Task: estimate the r²SCAN on r²SCAN+rVV10 geometries result for a free-standing (101) slab of polar orthorhombic (Pca21) Hf₀.₅Zr₀.₅O₂ with 8 cation layers (P ∥ c, alternating Hf/Zr planes, 3 H₂O(ads) per face and 1 H⁺ moved (P+ face → P− face) per 37 Å²) (remark: not checked against measurements; sensitive to the arrangement of H).
Answer: difference in vacuum energy level, positively poled face minus negatively poled face 0.01 eV

Q: What does r²SCAN on r²SCAN+rVV10 geometries give for free-standing wz-ZnO(0001) (bulk space group P6_3mc, thickness of 6 cation layers) (2×2 lateral cell of 36 Å², positive face decorated with NH₂⁻ and negative face with H⁺, 1 per face per cell) (remark: not checked against measurements; unsure, as the film's gap is nearly or fully closed in r2SCAN+rVV10; sensitive to the arrangement of H)?
A: The difference in vacuum energy level, positively poled face minus negatively poled face is -3.62 eV.

Task: estimate the LDA on r²SCAN+rVV10 geometries result for a free-standing (111) film of 5 cation layers cut from polar orthorhombic (Pca21) HfO2 (polar axis c, with 3 HCl taken up on each face per 45 Å² cell) (remark: not checked against measurements; sensitive to the arrangement of H).
Answer: difference in vacuum energy level, positively poled face minus negatively poled face -2.07 eV

Q: What does LDA on r²SCAN+rVV10 geometries give for a free-standing (011) slab of polar orthorhombic (Pca21) ZrO₂ with 8 cation layers (P ∥ c, 4 H₂O(ads) per face and 1 H⁺ transferred (+ face → − face) per 38 Å² cell) (remark: not checked against measurements; some molecules are loosely bound and turn easily; sensitive to the arrangement of H)?
A: The difference in vacuum energy level, positively poled face minus negatively poled face is 1.21 eV.

Q: What does r²SCAN on r²SCAN+rVV10 geometries give for free-standing wz-GaN(0001) (bulk space group P6_3mc, thickness of 6 cation layers) (2 by 2 cell, the positive face taking up 1 F⁻ and the negative face the same number of H⁺ for every 35 Å²) (remark: not checked against measurements; the relaxation didn't fully converge; unsure, as the film's gap is nearly or fully closed in r2SCAN+rVV10; without spin, though a triplet is lower in r2SCAN+rVV10; it may have no barrier to the lower form; sensitive to the arrangement of H; only metastable)?
A: The difference in vacuum energy level, positively poled face minus negatively poled face is -0.42 eV.